ωB97M-V/SMD//B3LYP-D4 run on second transition state in the aqueous cleavage of the Si-O bond of Si(OH)2-O in the ring Si(OH)2O(Si(OH)2O)3 (a cluster model of SiO2) by H3PO4, 3 further explicit waters, etchant at 1 mol/L, associative path; at this point: Si-O breaks and H transfer finished: Si-O Wiberg bond order (bond to the leaving group) = 0.38, intrinsic atomic orbital charge on the central Si = 1.89 e, intrinsic atomic orbital charge on the leaving O = -0.90 e